PBE run on Bi2MgSn (space group R3m, no. 160), point defect Ga_Sn, substitution level 1/7 (remark: doubtful) finished: DOS within ~0.4 eV of EF = 0.307 states/eV per atom
PBEsol run on Si2CGe (space group P3m1), Sb substituting for Ge, 1 in 9 finished: DOS within ~0.4 eV of EF = 0.258 states/eV per atom
PBEsol run on CCdSiTe (space group R3m, no. 160), point defect Al_Cd, substitution level 1/7 finished: DOS within ~0.4 eV of EF = 0.196 states/eV per atom
PBE run on B4C2La (space group Amm2, no. 38), point defect Hf_La, substitution level 1/4 finished: DOS within ~0.4 eV of EF = 0.189 states/eV per atom